Computed values

We ran LDA on ScGe₂SbTe₅ (space group P3m1) (remark: doubtful: it includes the strain energy of another functional's geometry) and found that its formation energy is -0.39 eV per atom.
When Ge₃Si (space group P6₃mc) is calculated with PBE, the formation energy is 0.03 eV per atom.
When Ru₆GeAs (space group R3̄m) is calculated with LAK (remark: doubtful: it includes the strain energy of another functional's geometry), the formation energy is 0.17 eV per atom.
When Si5Ge7 (space group C2) is calculated with r2SCAN, the formation energy is 0.21 eV per atom.